DFT results

According to PBEsol+D3(BJ), ordered Cs$_{0.5}$Rb$_{0.5}$Li$_2$As$_{0.5}$P$_{0.5}$ (Pmm2, #25) has a computed E$_g$ of 0.90 eV.
According to r2SCAN, ZnCd2O3 (Cc) has a mean atomic volume of 14.6 A^3/atom.
At the HSE06 level, ZnMg3S3Se (R3m) (+0.5% biaxial strain in the (11-20) plane) shows a computed E$_g$ of 3.27 eV.
According to PBEsol, SnCoLa$_2$ (R3m, #160) has a lowest q = 0 optical phonon frequency ν$_{opt}$ (minus sign if imaginary) of 80.64 cm-1.
According to PBEsol+SOC, AgFeSr$_2$O$_6$ (R$\bar{3}$, #148) has an electronic DOS in a window of about ±0.2 eV centered on the Fermi energy of 0.381 states/eV per atom, a largest on-site spin moment of 2.429 μB and a max. abs. orbital moment on a single atom of 0.017 μB.
According to AM05, AuNa$_2$PO$_4$ (I$\bar{4}$2m, #121) has a computed lowest direct band-gap energy E$_{dir}$ of 1.404 eV.
At the PET-OMat-S (machine-learned potential) level, HgCuAgGeTe$_4$ (I$\bar{4}$, #82) shows a lowest q = 0 optical phonon frequency ν$_{opt}$ (minus sign if imaginary) of 29.78 cm-1.
According to r2SCAN, CuTiHf (P4/nmm, #129) has an electronic DOS in a window of about ±0.2 eV centered on the Fermi energy of 0.502 states/eV per atom, a direction-averaged Drude plasma frequency of 3.195 eV, a ħω_p,ab of 3.538 eV, a direction-averaged ρλ of 19.13 10⁻¹⁶ Ω m², a basal-plane ρλ of 15.65 10⁻¹⁶ Ω m² and a (ρλ)_c of 34.47 10⁻¹⁶ Ω m².
At the PBEsol level, InSbO$_2$ (R$\bar{3}$m, #166) shows a mean atomic volume of 15.9 A^3/atom.
According to PBEsol+D3, Li4OBr2 (I4/mmm) has a mean atomic volume of 14.4 A^3/atom.
According to HSE06, GaCd$_2$LiS$_4$ (I$\bar{4}$2m, #121) (-1.5% equibiaxial strain in (001)) has a computed lowest direct band-gap energy E$_{dir}$ of 3.035 eV, an E(ε) − E(0) of 1.625 meV/atom and an average in-plane stress (tensile positive) of -0.772 GPa.
At the PBEsol level, YRuO3 (Pnma) (+2.4% biaxial strain in the (010) plane, other dimensions held) shows a mean nearest-neighbour distance of 2.097 angstrom, a shortest Ru–neighbor distance in the first coordination shell of 2.027 angstrom and a distance from ruthenium to the furthest atom in its first coordination sphere of 2.102 angstrom.